{"compound": "amorphous InGaZnO4 with 6.9 OH per nm²", "system": "bis(ethylcyclopentadienyl)ruthenium adsorbed on a full inhibitor layer of (dimethylamino)trimethylsilane (bound by SiMe3(NMe2) + H* → SiC3H9* + C2H7N; 3.4 per nm²), less one molecule per cell,, 1.16 nm² cell", "method": "transition-state theory on HSE06-D3(BJ)//r²SCAN+rVV10", "remark": "not checked against measurements; one patch of a glass that a learned potential made; the slab has a lower form; with estimated vibrations", "activation energy for molecular desorption from the Arrhenius equation at 250 °C [eV]": 0.68, "lg(k_des/s⁻¹), molecular desorption, T = 150 °C": 10.1, "lg(k_des/s⁻¹), molecular desorption, T = 250 °C": 11.7, "lg(k_des/s⁻¹), molecular desorption, T = 350 °C": 12.7}
{"compound": "amorphous Ta2O5 film surface with an areal OH density of 4.7/nm²", "system": "H2 adsorbed on a full inhibitor layer of (dimethylamino)trimethylsilane (bound by SiMe3(NMe2) + H* → SiC3H9* + C2H7N; 3.9 per nm²), 1.27 nm² cell", "method": "transition-state theory on optB88-vdW//r²SCAN+rVV10", "remark": "r2SCAN+rVV10 missed its lab check on layers' densities and losses; one patch of a glass that a learned potential made; the slab has a lower form", "activation energy for molecular desorption from the Arrhenius equation at 250 °C [eV]": 0.01, "lg(k_des/s⁻¹), molecular desorption, T = 150 °C": 12.1, "lg(k_des/s⁻¹), molecular desorption, T = 250 °C": 12.1, "lg(k_des/s⁻¹), molecular desorption, T = 350 °C": 12.1, "lg(k_des/s⁻¹), molecular desorption, T = 450 °C": 12.1}
{"compound": "methyl-terminated amorphous SiO2 with residual OH (2.8 Si-CH3 and 1.4 OH per nm²), a model of SiOCH", "system": "bis(cyclopentadienyl)cobalt adsorbed on a full inhibitor layer of bis(dimethylamino)dimethylsilane (bound by SiMe2(NMe2)2 + H* → SiC4H12N* + C2H7N; 0.7 per nm²), 1.45 nm² cell", "method": "transition-state theory on r²SCAN+rVV10", "remark": "not checked against measurements; one patch of a glass that a learned potential made; the slab may have a lower form; with estimated vibrations", "activation energy for molecular desorption from the Arrhenius equation at 250 °C [eV]": 0.49, "log10(ν_des / s⁻¹) for desorption of the intact molecule at 250 °C": 16.2, "lg(k_des/s⁻¹), molecular desorption, T = 150 °C": 10.3, "lg(k_des/s⁻¹), molecular desorption, T = 250 °C": 11.4, "lg(k_des/s⁻¹), molecular desorption, T = 350 °C": 12.2}
{"compound": "β-Si3N4(0001) with mixed OH/NH termination (6.0 and 6.0 groups per nm², respectively)", "system": "aniline adsorbed, 1.50 nm² cell", "method": "transition-state theory on r²SCAN+rVV10", "remark": "not checked against measurements; the slab has a lower form", "activation energy for molecular desorption from the Arrhenius equation at 250 °C [eV]": 0.66, "log10(ν_des / s⁻¹) for desorption of the intact molecule at 250 °C": 17.1, "lg(k_des/s⁻¹), molecular desorption, T = 150 °C": 9.1, "lg(k_des/s⁻¹), molecular desorption, T = 250 °C": 10.7, "lg(k_des/s⁻¹), molecular desorption, T = 350 °C": 11.7, "lg(k_des/s⁻¹), molecular desorption, T = 450 °C": 12.4}
{"compound": "clean (111) facet of Cu", "system": "tetrakis(dimethylamido)hafnium adsorbed on a full inhibitor layer of pyridine (bound by pyridine → C5H4N* + ½ H2; 4.7 per nm²), less one molecule per cell,, 1.48 nm² cell", "method": "transition-state theory on rev-vdW-DF2//r²SCAN+rVV10", "remark": "not checked against measurements; with estimated vibrations", "activation energy for molecular desorption from the Arrhenius equation at 250 °C [eV]": 0.66, "lg(k_des/s⁻¹), molecular desorption, T = 150 °C": 11.2, "lg(k_des/s⁻¹), molecular desorption, T = 250 °C": 12.7}
{"compound": "amorphous Al2O3 film surface with an areal OH density of 7.2/nm²", "system": "MoO2Cl2 adsorbed on a full inhibitor layer of butyltrihydroxysilane (bound by Si(nBu)(OH)3 + OH* → SiC4H11O3* + H2O; 3.6 per nm²), less one molecule per cell,, 1.11 nm² cell", "method": "transition-state theory on HSE06-D3(BJ)//r²SCAN+rVV10", "remark": "not checked against measurements; one patch of a glass that a learned potential made; the reference layer relaxed to a lower form; the slab has a lower form; with estimated vibrations", "activation energy for molecular desorption from the Arrhenius equation at 400 °C [eV]": 0.92, "lg(k_des/s⁻¹), molecular desorption, T = 250 °C": 8.4, "lg(k_des/s⁻¹), molecular desorption, T = 400 °C": 10.4, "lg(k_des/s⁻¹), molecular desorption, T = 550 °C": 11.6}
{"compound": "clean (110) facet of W", "system": "MoCl5 adsorbed on a full inhibitor layer of acetic acid (bound by AcOH → C2H3O2* + ½ H2; 7.4 per nm²), less one molecule per cell,, 1.48 nm² cell", "method": "transition-state theory on optB88-vdW//r²SCAN+rVV10", "remark": "not checked against measurements; each molecule is taken to wait as the bound ion; the adsorbed precursor is ionized, so this holds only at about one per cell; with estimated vibrations", "activation energy for molecular desorption from the Arrhenius equation at 400 °C [eV]": 1.73, "lg(k_des/s⁻¹), molecular desorption, T = 250 °C": 0.1, "lg(k_des/s⁻¹), molecular desorption, T = 400 °C": 3.9, "lg(k_des/s⁻¹), molecular desorption, T = 550 °C": 6.2}
{"compound": "clean (110) facet of Mo", "system": "Mo(CO)6 adsorbed on a full inhibitor layer of (dimethylamino)trimethylsilane (bound by SiMe3(NMe2) → SiC5H14N* + ½ H2; 2.0 per nm²), less one molecule per cell,, 1.54 nm² cell", "method": "transition-state theory on rev-vdW-DF2//r²SCAN+rVV10", "remark": "not checked against measurements; the adsorbed molecule has taken so much charge that it has all but reacted; with estimated vibrations", "activation energy for molecular desorption from the Arrhenius equation at 250 °C [eV]": 5.34, "lg(k_des/s⁻¹), molecular desorption, T = 150 °C": -43.1, "lg(k_des/s⁻¹), molecular desorption, T = 250 °C": -30.9, "lg(k_des/s⁻¹), molecular desorption, T = 350 °C": -22.7}
{"compound": "clean (0001) facet of Ru", "system": "tetrakis(dimethylamido)hafnium adsorbed on a full inhibitor layer of N,N-dimethylaniline (bound by PhNMe2 → C8H10N* + ½ H2; 1.9 per nm²), 1.57 nm² cell", "method": "transition-state theory on r²SCAN+rVV10", "remark": "not checked against measurements; with estimated vibrations", "activation energy for molecular desorption from the Arrhenius equation at 250 °C [eV]": 0.82, "log10(ν_des / s⁻¹) for desorption of the intact molecule at 250 °C": 19.1, "lg(k_des/s⁻¹), molecular desorption, T = 150 °C": 9.3, "lg(k_des/s⁻¹), molecular desorption, T = 250 °C": 11.2, "lg(k_des/s⁻¹), molecular desorption, T = 350 °C": 12.5}
{"compound": "amorphous HfO2 film surface with an areal OH density of 6.7/nm²", "system": "MoO2Cl2 adsorbed on a full inhibitor layer of butylphosphonic acid (bound by BuPO3H2 + OH* → PC4H10O3* + H2O; 3.3 per nm²), less one molecule per cell,, 1.19 nm² cell", "method": "transition-state theory on r²SCAN+rVV10", "remark": "not checked against measurements; one patch of a glass that a learned potential made; with estimated vibrations", "activation energy for molecular desorption from the Arrhenius equation at 400 °C [eV]": 1.04, "log10(ν_des / s⁻¹) for desorption of the intact molecule at 400 °C": 18.1, "lg(k_des/s⁻¹), molecular desorption, T = 250 °C": 8.1, "lg(k_des/s⁻¹), molecular desorption, T = 400 °C": 10.4, "lg(k_des/s⁻¹), molecular desorption, T = 550 °C": 11.8}
{"compound": "hydroxylated monoclinic ZrO2(-111), with 4.5 bridging OH per nm²", "system": "acetylacetone (enol) adsorbed, 1.33 nm² cell", "method": "transition-state theory on ωB97M-V//r²SCAN+rVV10", "remark": "not checked against measurements", "activation energy for molecular desorption from the Arrhenius equation at 250 °C [eV]": 1.24, "lg(k_des/s⁻¹), molecular desorption, T = 150 °C": 3.7, "lg(k_des/s⁻¹), molecular desorption, T = 250 °C": 6.6, "lg(k_des/s⁻¹), molecular desorption, T = 350 °C": 8.5, "lg(k_des/s⁻¹), molecular desorption, T = 450 °C": 9.8}
{"compound": "clean (100)-oriented TiN surface", "system": "ZrCl4 adsorbed, 1.16 nm² cell", "method": "transition-state theory on r²SCAN+rVV10", "remark": "not checked against measurements", "activation energy for molecular desorption from the Arrhenius equation at 250 °C [eV]": 3.75, "log10(ν_des / s⁻¹) for desorption of the intact molecule at 250 °C": 18.5, "lg(k_des/s⁻¹), molecular desorption, T = 150 °C": -26.2, "lg(k_des/s⁻¹), molecular desorption, T = 250 °C": -17.6, "lg(k_des/s⁻¹), molecular desorption, T = 350 °C": -11.9, "lg(k_des/s⁻¹), molecular desorption, T = 450 °C": -7.7}
{"compound": "amorphous TiO2 with 4.1 OH per nm²", "system": "MoCl5 adsorbed on a full inhibitor layer of trimethoxy(propyl)silane (bound by Si(nPr)(OMe)3 + H* → SiC5H13O2* + CH4O; 2.0 per nm²), 1.46 nm² cell", "method": "transition-state theory on HSE06-D3(BJ)//r²SCAN+rVV10", "remark": "not checked against measurements; one patch of a glass that a learned potential made; with estimated vibrations", "activation energy for molecular desorption from the Arrhenius equation at 400 °C [eV]": 0.72, "lg(k_des/s⁻¹), molecular desorption, T = 250 °C": 9.5, "lg(k_des/s⁻¹), molecular desorption, T = 400 °C": 11.1, "lg(k_des/s⁻¹), molecular desorption, T = 550 °C": 12.1}
{"compound": "amorphous MoO3 slab with a surface OH density of 4.1 per nm², modeling the native oxide on molybdenum", "system": "MoO2Cl2 adsorbed on a full inhibitor layer of (dimethylamino)trimethylsilane (bound by SiMe3(NMe2) + H* → SiC3H9* + C2H7N; 2.7 per nm²), less one molecule per cell,, 1.46 nm² cell", "method": "transition-state theory on HSE06-D3(BJ)//r²SCAN+rVV10", "remark": "not checked against measurements; one patch of a glass that a learned potential made; with estimated vibrations", "activation energy for molecular desorption from the Arrhenius equation at 400 °C [eV]": 0.97, "lg(k_des/s⁻¹), molecular desorption, T = 250 °C": 8.7, "lg(k_des/s⁻¹), molecular desorption, T = 400 °C": 10.8, "lg(k_des/s⁻¹), molecular desorption, T = 550 °C": 12.1}
{"compound": "clean (0001) facet of Co", "system": "bis(ethylcyclopentadienyl)ruthenium adsorbed on a full inhibitor layer of 3-hexyne (bound by hexyne → C6H9* + ½ H2; 3.4 per nm²), less one molecule per cell,, 1.47 nm² cell", "method": "transition-state theory on r²SCAN+rVV10", "remark": "not checked against measurements; with estimated vibrations", "activation energy for molecular desorption from the Arrhenius equation at 250 °C [eV]": 0.71, "log10(ν_des / s⁻¹) for desorption of the intact molecule at 250 °C": 18.2, "lg(k_des/s⁻¹), molecular desorption, T = 150 °C": 9.8, "lg(k_des/s⁻¹), molecular desorption, T = 250 °C": 11.4, "lg(k_des/s⁻¹), molecular desorption, T = 350 °C": 12.5}